Simulation summary

Ru3Si (P4/mmm), (100) surface, ending in half a plane of Ru over RuSi by r2SCAN → E_surf 2.83 J/m2
Mn5Si (Cmmm), (110) surface, ending in Mn over Mn, Mn and Si and, on the other side, ending in Mn over Mn and Si by r2SCAN → average surface formation energy 1.94 J/m2, tensile surface stress averaged over both faces and all in-plane directions 0.8 N/m
ZnCu2SiSe3S(001) surface (No. 8), outermost layer half a plane of Cu, subsurface SeS, from the bulk band edges by HSE06 → ionisation energy 5.30 eV
AlGa3N4 (No. 8), (Al_Ga + Ga_Al) defect complex, charge: 0 by r2SCAN → E_f (close antisite pair) -0.04 eV
3C-SiC, C–Al complex (CSi–AlSi) by r2SCAN → complex binding energy ((Al_Si–C_Si)¹⁻ from Al_Si¹⁻ + C_Si⁰, positive = bound) -0.01 eV
diamond (C), P–Al complex (PC–AlC) by HSE06 → complex binding energy (p-type limit, E_F = E_v, positive = bound) -0.77 eV, complex binding energy (E_F = E_v + E_g/2, positive = bound) -0.60 eV, complex binding energy (n-type limit, E_F = E_c, positive = bound) -1.05 eV, complex binding energy (neutral pair from neutral constituents, positive = bound) 3.34 eV
BaSiF6 (R-3m), As on Si's site, in the growth that favours it most by r2SCAN with HSE06 band edges (remark: further charges may be stable) → ΔE_f(q = +1) with the Fermi energy at the VBM -4.00 eV, ΔE_f(q = 0) with the Fermi energy at the VBM 0.64 eV, ΔE_f(q = -1) with the Fermi energy at the VBM 6.09 eV, ΔE_f(q = -2) with the Fermi energy at the VBM 14.84 eV, ΔE_f(q = -3) with the Fermi energy at the VBM 23.56 eV
Ga5As3Se3 (No. 25), antisite As on the Se sublattice (AsSe), 2h position, fractional coordinates 0.5, 0.35, 0.28 by DD-RSH-CAM (remark: further charges may be stable) → charge-state transition level (1-/0) referenced to the VBM 0.42 eV, charge-state transition level (1-/0) under the CBM 1.28 eV
Ta4C3N (Pm-3m), (110) surface, ending in half a plane of Ta2C2 over Ta2CN by r2SCAN → vacuum work function 3.81 eV
2H-NiBaO3, antisite Ba on the Ni sublattice (BaNi) by r2SCAN with HSE06 band edges → charge-state transition level (2-/1-) referenced to the VBM 2.80 eV, charge-state transition level (2-/1-) under the CBM 0.45 eV
wurtzite CdTe (P63mc), interstitial H, in the growth that favours it most by r2SCAN+rVV10 with HSE06 band edges → ΔE_f(q = +1) with the Fermi energy at the VBM 1.11 eV, ΔE_f(q = -1) with the Fermi energy at the VBM 3.26 eV
diopside-type MgCaGe2O6, Mg vacancy (VMg) by r2SCAN with HSE06 band edges (remark: further charges may be stable) → unpaired electron count at charge +3 1, unpaired electron count at charge +2 2, unpaired electron count at charge -1 1, unpaired electron count at charge -2 0.00